DFT results

Within WC, tetragonal CdMgZn2Se4 (space group P-42m, tetragonal) (remark: doubtful: it includes the strain energy of another functional's geometry) is found to have an alloy formation enthalpy from the P-43m parent compounds CdZn3Se4 and CdMg3Se4 of 6.379 meV per atom.
Within hybrid DFT (HSE06), tetragonal CdMg2ZnSe4 (space group P-42m, tetragonal) (remark: doubtful: it includes the strain energy of another functional's geometry) is found to have an alloy formation enthalpy from the P-43m parent compounds CdZn3Se4 and CdMg3Se4 of 4.568 meV per atom.